First-principles data

* Rh(PF3)4 adsorbed on Al/Rh-terminated RhAl(110): RPBE//rev-vdW-DF2 (remark: the same calculation in rev-vdW-DF2 missed its lab check) E_f (vs. Rh(s), HF(g), PH3(g), H2(g)) -5.01 eV